[PBEsol on HSE06 geometries] monoclinic HfO2 (space group P21/c), Se on O's site, charge -1, spin 1/2, on the O site with 3 Hf at a mean 2.08 Å, about C1 symmetry, nucleus: Hf with 7 O at 2.05 to 2.27 Å, 5.53 Å from the atom with the most spin (remark: hardly checked against measurements for such a metal; the orbital term is left out, and may be large; the isotropic part lacks core polarization): ¹⁷⁷Hf Fermi contact hyperfine interaction = 12.7 MHz, axial part (A∥ − A_iso)/2 of the ¹⁷⁷Hf hyperfine tensor = -0.37 MHz